r²SCAN gives TaCoSi in Pnma a lattice constant a of 6.180 Å, a cell length b of 3.630 Å and a unit-cell parameter c of 6.973 Å.
r²SCAN predicts that an In_{W} center in a sheet of WMoSSe₃ (1 in 6) has a lattice constant a of 3.336 Å, a cell length b of 5.775 Å, a height difference Δz between the highest and lowest atoms of 3.424 Å, a doped-site bond distance d_avg, averaged over the 6 nearest neighbours of 2.690 Å and a relative change in area per atom of 3.200 %.
r²SCAN gives B₄P₂AsSb in #160 a lattice constant a of 3.384 Å and a unit-cell parameter c of 33.25 Å.
r²SCAN predicts that a Sn_{Sb} center in a sheet of Cu₂Sb₂S₅ (1 in 8) (remark: doubtful: the cells may differ in a second way, such as a distortion that only some of them made, so their differences needn't come from the stated change) has a lattice constant a of 3.758 Å, a cell length b of 6.268 Å, a height difference Δz between the highest and lowest atoms of 6.062 Å and a relative change in area per atom of 0.451 %.
r²SCAN predicts that F substituting for N in pyrite-type GeN2 in Pa-3 (1 in 16) has a lattice constant a of 4.708 Å, a mean nearest-neighbor distance dNN of the dopant site of 2.024 Å and a volume change per atom of 1.942 %.
r²SCAN predicts that an As_{Se} center (next to 4 Cd) in Cd₃Zn₂Se₃Te₂ in #1 (1 in 9) has a lattice constant a of 4.297 Å, a cell length b of 6.105 Å, a unit-cell parameter c of 11.49 Å, a doped-site bond distance d_avg, averaged over the 4 nearest neighbours of 2.571 Å and a volume change per atom of -0.232 %.
r²SCAN gives Ba8AuN2 in C2/m a lattice constant a of 15.97 Å, a cell length b of 10.16 Å, a unit-cell parameter c of 7.464 Å and a β angle of the conventional unit cell of 92.64 °.
r²SCAN predicts that a sheet of ZrTi2Sn2S10 has a lattice constant a of 3.583 Å, a cell length b of 31.33 Å and a height difference Δz between the highest and lowest atoms of 3.049 Å.
r²SCAN gives Zr₃AuC in #63 a lattice constant a of 3.395 Å, a cell length b of 11.75 Å, a unit-cell parameter c of 9.096 Å, a ρ_calc of 8.832 g/cm3, an average nearest-neighbor distance of 2.427 Å and a minimum nearest-neighbour distance of 2.303 Å.
r²SCAN predicts that Al₂Se₃ in #109 has a lattice constant a of 7.095 Å and a unit-cell parameter c of 11.07 Å.
r²SCAN gives a Si_{Al} center in Ti₆RuAlC₄ in #187 (1 in 4) a lattice constant a of 3.047 Å, a unit-cell parameter c of 18.10 Å, a doped-site bond distance d_avg, averaged over the 12 nearest neighbours of 2.936 Å and a volume change per atom of -0.724 %.
HSE predicts that Cs₃SbTe₃ in #160 has a lattice constant a of 12.38 Å, a unit-cell parameter c of 7.801 Å, a ρ_calc of 4.346 g/cm3, an average nearest-neighbor distance of 3.225 Å and a mean separation ⟨d⟩ between antimony and its 3 closest neighbors of 2.774 Å.
r²SCAN gives PbS in P63/mmc a lattice constant a of 4.122 Å and a unit-cell parameter c of 7.336 Å.
r²SCAN predicts that Si substituting for Ga in BaPd3Ga2 in P6/mmm (1 in 12) has a lattice constant a of 5.833 Å, a unit-cell parameter c of 3.915 Å, a doped-site bond distance d_avg, averaged over the 6 nearest neighbours of 2.495 Å and a volume change per atom of -0.114 %.
r²SCAN predicts that an Al_{Si} center (site 1 of 4) in Ge₅Si₄C in #44 (1 in 20) has a lattice constant a of 3.757 Å, a cell length b of 3.803 Å, a unit-cell parameter c of 26.96 Å, a doped-site bond distance d_avg, averaged over the 4 nearest neighbours of 2.319 Å and a volume change per atom of 0.384 %.
r²SCAN gives InPO₄ in #82 a lattice constant a of 5.211 Å and a unit-cell parameter c of 7.652 Å.
r²SCAN predicts that a Hg_{Cu} center in CuIn₃As₂Te₂ in #115 (1 in 4) has a lattice constant a of 4.433 Å, a unit-cell parameter c of 12.35 Å, a doped-site bond distance d_avg, averaged over the 4 nearest neighbours of 2.834 Å and a volume change per atom of 2.849 %.
r²SCAN predicts that a sheet of RhTeCl has a lattice constant a of 3.675 Å, a cell length b of 6.636 Å and a height difference Δz between the highest and lowest atoms of 2.738 Å.
r²SCAN gives a Ba_{Sr} center in SrCuP in #187 (1 in 8) a lattice constant a of 4.088 Å, a unit-cell parameter c of 4.372 Å, a doped-site bond distance d_avg, averaged over the 12 nearest neighbours of 3.251 Å and a volume change per atom of 1.570 %.
r²SCAN predicts that a Si_{Al} center (site 2 of 2) in Zr₈Al₄CN₃ in #164 (1 in 12) has a lattice constant a of 3.264 Å, a unit-cell parameter c of 28.69 Å, a doped-site bond distance d_avg, averaged over the 12 nearest neighbours of 3.083 Å and a volume change per atom of -0.559 %.
r²SCAN gives a Sn_{Pd} center (site 1 of 2) in alpha-NbPd₃ (1 in 27) a lattice constant a of 3.920 Å, a unit-cell parameter c of 8.038 Å, a doped-site bond distance d_avg, averaged over the 12 nearest neighbours of 2.854 Å and a volume change per atom of 1.147 %.
r²SCAN gives a Te_{Sn} center in inverse perovskite Sr₃SnO (1 in 8) a lattice constant a of 5.142 Å, a doped-site bond distance d_avg, averaged over the 12 nearest neighbours of 3.715 Å and a volume change per atom of -0.329 %.
r²SCAN gives TiRu2Al in P4/mmm a lattice constant a of 3.035 Å, a unit-cell parameter c of 6.024 Å, a ρ_calc of 8.287 g/cm3, an average nearest-neighbor distance of 2.616 Å and a minimum nearest-neighbour distance of 2.610 Å.
r²SCAN gives an O_{C} center (site 3 of 4) in 8H-SiC (3.12% O) a lattice constant a of 3.084 Å, a unit-cell parameter c of 20.15 Å, a doped-site bond distance d_avg, averaged over the 4 nearest neighbours of 2.144 Å and a volume change per atom of 0.363 %.